DFT results

| Formula | Space group | Method | Remark | Debye characteristic temperature from elastic data [K] |
|---|---|---|---|---|
| Ac2AlInTe4 | Pm | PET-OMat-S (machine-learned potential) | - | 188.9 |
| Rh2PdAl | P4/mmm | GGA-PBEsol | - | 404.2 |
| Zn3Ta2O8 | Cmce | GGA-PBEsol | - | 348.4 |
| MgAs2P2 | P21/c | AM05 | - | 344.1 |
| Mo2ZnC | P-6m2 | GGA-PBEsol | - | 512.7 |
| MgAgAsO4 | Cmcm | GGA-PBEsol | - | 398.4 |
| LaCu2Ga | R-3m | GGA-PBEsol | - | 255.9 |
| YZnGa2 | P4/mmm | GGA-PBEsol | - | 364.6 |
| Pd5Sn | C2 | GGA-PBEsol | doubtful: it relaxed to a cell whose proportions differ from the given one's by over 8% | 283.0 |
| TiPtPdZn | I-4m2 | GGA-PBEsol | - | 336.8 |
| Co2GaAl | P4/mmm | r²SCAN | - | 547.9 |
| AgMgInSe3 | Cm | GGA-PBEsol | - | 185.1 |